According to DFT (PBEsol), NiIr4 in R-3m, rhombohedral has a N(E) within ~0.2 eV of E_F of 1.178 states/eV per atom, a Hill-averaged shear modulus G_H of 205.5 GPa, a polycrystalline Young's modulus (Hill) of 516.2 GPa, an elastic stiffness constant C11 of 676.3 GPa, an elastic stiffness constant C12 of 223.6 GPa and an elastic stiffness constant C13 of 179.8 GPa.
At the r2SCAN meta-GGA level, GaY2Ag in Fm-3m (on the lattice of MgY2Ag) shows a N(E) within ~0.2 eV of E_F of 0.606 states/eV per atom and an average Fermi velocity of 3.430 10⁵ m/s.